Formula & Symmetry & Case & Functional & Remark & Result \\
\hline
H at the Σ = 9 (114)[1-10] symmetric tilt grain boundary in bcc W & - & solute in interstitial positions, 4.69 per nm² of boundary area & r2SCAN + Landauer transport & this method missed its lab check on pure metals' clean boundaries; the functionals differ widely on the added resistance; may not be converged & specific resistance added to the clean boundary's 0.060 fΩ m²; specific resistance 1.38 fΩ m²; mean electron reflection probability 54.6 %; Landauer conductance per area 0.3955 ×10¹⁵ S/m² \\
adsorbed Ir(C$_{2}$H$_{4}$)$_{2}$(acac) on iridium (111) carrying 23.0 B adatoms/nm² & - & 1.61 nm² cell, acac: acetylacetonate & rev-vdW-DF2 & this method missed its lab check on clean surfaces; the layer has a lower arrangement that the search missed; the search may have missed a lower arrangement of the layer & adsorption energy (negative if bound) -2.72 eV \\
TiAlN2 & I41/amd & interstitial C, another low site, C takes a site of N and pushes that atom out, C next to 3 Al and 3 Ti, host N displaced off the lattice sites, 0.04 Å from the nearest ideal N site & r2SCAN & not checked against measurements & relative energy (above r2SCAN's most stable site, which has C next to 1 N, host N displaced off the lattice sites; without zero-point energy) 0.10 eV \\
β-gallia & C2/m, No. 12 & Al$_{\mathrm{Ga}}$–Li$_{\mathrm{Ga}}$ pair, charge 0, spin 1, on the Ga site with 4 O at a mean 1.84 Å and the Ga site with 6 O at a mean 2.00 Å, about C1 symmetry, nucleus: O with 1 Ga at 1.90 Å, 1 Al at 1.94 Å and 1 Li at 1.98 Å, 3.06 Å from the atom with the most spin & r2SCAN on HSE06 geometries & - & quadrupole coupling eQVzz/h of ¹⁷O -10.8 MHz; net spin on the atom (in its Voronoi cell) 0.731 electrons \\
theta-Al2O3 & C2/m & F on O's site next to N on O's site, charge +1, spin 1/2, on the O site with 3 Al at a mean 1.83 Å and the O site with 3 Al at a mean 1.79 Å, about C1 symmetry, nucleus: Al with 3 O at 1.75 to 1.79 Å and 1 N at 1.83 Å, 1.83 Å from the atom with the most spin & HSE06 & the isotropic part lacks core polarization & principal ²⁷Al hyperfine value (smallest in size) -31.7 MHz; principal ²⁷Al hyperfine value (middle in size) -32.5 MHz; principal ²⁷Al hyperfine value (largest in size) -34.5 MHz \\
Ga segregant at the Ti-terminated Al(111)/TiN(111) coincidence interface & - & solute at the most open of the Al sites, 0.90 nm² of interface per solute, matching 13:12 surface unit cells, rotated 16.1°, TiN at -1.7% and -1.7% strain & r2SCAN & not checked against measurements; an idealized interface, with no sites tried inside the TiN & segregation energy from a substitutional site in bulk Al (negative if bound) -0.31 eV \\
InGaZnO$_{4}$ in a low-density amorphous state at 5.53 g/cm³ & - & O atom (neighbours Ga at 1.81 Å (which has 4 O), In at 2.09 Å (5 O), In at 2.15 Å (5 O), Zn at 2.37 Å (5 O)), quenched, defect-free, sample ID 8, 1 eV broadening applied, energy calibrant: measured ZnO peak & LAK with a full core hole on r2SCAN geometries & not checked against measurements; a learned potential made the glass & peak cross-section of the O K-edge absorption (1st of 2 peaks) 0.77 Mb; peak cross-section of the O K-edge absorption (2nd of 2 peaks) 0.96 Mb \\
ruthenium metal (Ru) & P6$_{3}$/mmc, No. 194 & defect pair of aluminum and off-center fluorine, each replacing one ruthenium atom,, cell with 96 lattice sites, actual separation 3.46 Å, nominal site separation 3.79 Å, 2 bridging host atoms, F 3-fold coordinated to Ru & r2SCAN & - & shortest F-Ru distance 2.15 Å; displacement of F off the lattice site 0.71 Å \\